DFT results

- rhombohedral Zr₆TiN₆H₂ (space group R-3m): r2SCAN bulk modulus B 236 GPa
- hexagonal Nb₂CN (space group P6₃/mmc), (10-14) face: r2SCAN WF 3.6 eV
- LaMgBiO (space group P4/nmm): HSE06 formation enthalpy -1.9 eV/atom
- tetragonal pentamolybdenum trisilicide (space group I4/mcm): PBEsol magnetization M 0.0 μB/atom
- FeCo3B4 (space group Pmn21): r2SCAN mean atomic volume 8 Å³ per atom
- YAl2N3 (space group Cmc21): r2SCAN, of the electrons alone, at long wavelengths refractive index anisotropy (Δn) 0.028, refraction index 2.248
- trigonal W₄Mo₂O₁₅F₃ (space group P-3m1): PBEsol mean atomic volume 14 Å³ per atom
- monoclinic CuAu₂TaTeSe₃ (space group Cm): r2SCAN formation enthalpy -0.4 eV/atom